{"compound": "Ba₂Ir₃CuSb₄", "space_group": "P-4m2", "method": "r2SCAN", "real permittivity ε′ at 633 nm": -2.3, "ε_2 at 633 nm": 10}